DFT results

tetragonal BaTiO3 [P4mm], substitutional Pt on the Ba site | r²SCAN with HSE06 band edges (remark: the perfect host is probably unstable at 0 K; not converged with the cell's size; spin-orbit coupling matters here, and is left out; a charge may not be stable; less sure for a partly filled d or f shell; an unsure finite-size correction; the host's gap is unsure) | (5+/6+) defect level above the top of the valence band: 0.41 eV | (5+/6+) defect level below the bottom of the conduction band: 2.90 eV